As measured, unstrained EuHCl (PbFCl type, P4/nmm) has a = 4.074, c = 6.896 Å. With GGA-PBEsol, we obtain for europium hydride chloride (EuHCl) (space group No. 129) (-1% axial strain in the [110] direction) a lattice constant a of 3.895 Å, a lattice constant c of 6.824 Å, a density of 6.045 g/cm³, a mean distance to the nearest neighbour of 2.564 Å, a shortest distance from Eu to its first shell of neighbours of 2.385 Å and a longest distance from Eu to its first shell of neighbours of 2.385 Å.